At the PBEsol level, a GeSi3(11-20) slab (R3m, #160) (7.8 Å film, hydrogen-capped) shows a slab thickness between the outermost non-H nuclei of 5.840 Å and a d_min (non-H atoms only) of 2.341 Å.

According to PBE, a Ge3Si(10-10) slab (P63mc, #186) (13.9 Å film, hydrogen-capped) has a slab thickness between the outermost non-H nuclei of 12.72 Å and a d_min (non-H atoms only) of 2.422 Å.

At the PBE level, a Sn2Ge3(100) slab (C2/m, #12) (18.7 Å film, hydrogen-capped) shows a slab thickness between the outermost non-H nuclei of 17.61 Å and a d_min (non-H atoms only) of 2.475 Å.

At the r2SCAN level, a 4H-SiC(10-10) slab (10.7 Å film, hydrogen-capped) shows a slab thickness between the outermost non-H nuclei of 9.740 Å and a d_min (non-H atoms only) of 1.872 Å.